Simulation summary

A surface Al atom (bonded to 3 O, and to Cl of the adsorbate; 0.4 Å above the adsorbate-free surface's top heavy atom) beside intact adsorbed AlMe2Cl on clean (0001)-oriented α-Al2O3 surface (0.73 nm⁻² coverage) was studied in HSE06 ΔSCF on r2SCAN+rVV10 geometries (remark: its lab check passed, but had no case like this), where its core-level Al 2p3/2 binding-energy shift (relative to the substrate's own line) equals 0.44 eV.